With r2SCAN+rVV10, we obtain for the (102) surface plane of InGaAsP (I2<sub>1</sub>2<sub>1</sub>2<sub>1</sub>, No. 24) an E<sub>surf</sub> of 0.83 J m-2.
Calculations on the (2-1-16) surface plane of GeSb<sub>3</sub>Te<sub>6</sub> (R3, No. 146) with r2SCAN+rVV10 yield an E<sub>surf</sub> of 0.28 J m-2.
With r²SCAN, we obtain for the (310) surface plane of A15 V<sub>3</sub>Co (no spin) an E<sub>surf</sub> of 3.29 J m-2.
With r²SCAN, we obtain for the (102) surface plane of AlNb<sub>3</sub>O<sub>9</sub> (Pmc2<sub>1</sub>, No. 26) an E<sub>surf</sub> of 0.81 J m-2.
Calculations on the (1-23) surface plane of AuPS<sub>4</sub> (P-1, No. 2) with r2SCAN+rVV10 yield an E<sub>surf</sub> of 0.13 J m-2.
Calculations on the (01-18) surface of Tm3MgIr4 (R-3m) with r²SCAN yield an E<sub>surf</sub> of 1.82 J m-2.
With r2SCAN+rVV10, we obtain for the (110) surface of Hg4Te3S (P-4m2) an E<sub>surf</sub> of 0.20 J m-2.
With PBEsol, we obtain for a (0001) slab of SbSiTe3 (R-3) an E<sub>surf</sub> of 0.05 J m-2.
Calculations on the (301) surface plane of PdIn<sub>3</sub>Sn<sub>4</sub> (I4/mmm, No. 139) with r2SCAN+rVV10 (remark: perhaps lowered by a distortion) yield an E<sub>surf</sub> of 0.23 J m-2.
Calculations on the (331) surface plane of HfTaTc<sub>2</sub> (Fm-3m, No. 225) with r²SCAN yield an E<sub>surf</sub> of 3.05 J m-2.
With r2SCAN+rVV10, we obtain for the (311) surface plane of Sc<sub>2</sub>OsPt (Fm-3m, No. 225) an E<sub>surf</sub> of 2.56 J m-2.
With r2SCAN+rVV10, we obtain for the (001) surface plane of (H<sub>3</sub>O)<sub>2</sub>TiF<sub>6</sub> (P4<sub>1</sub>2<sub>1</sub>2, No. 92) an E<sub>surf</sub> of 0.11 J m-2.